VFe6Pd12 (R-3) by r²SCAN => total magnetic moment per atom 1.08 μB per atom
OsOF4 (P212121) by r2SCAN+rVV10 => total magnetic moment per atom 0.00 μB per atom
TiCu6Al6 (Immm) by r²SCAN => total magnetic moment per atom 0.00 μB per atom
Fe5Co2 (P-1) by r²SCAN => total magnetic moment per atom 2.43 μB per atom